DFT results

HSE06 hybrid DFT gives Ga incorporated on the Ti sublattice in rhombohedral barium titanium oxide a displacement of the Ga atom from the lattice site (charge +1) of 0.37 Å.

HSE06 hybrid DFT gives Ga on Ti's site in cubic SrTiO3 (Pm-3m) a displacement of the Ga atom from the lattice site (charge +1) of 0.18 Å.